Calculations on tetragonal CaFe2B2 (space group I4/mmm) with PBEsol yield a magnetic moment per atom of 0.00 μ_B/atom. With PBEsol, we obtain for Ag3SO4F (space group P-43m) (-2.4% biaxial strain in the (001) plane) an electron band mass of 0.42 mₑ.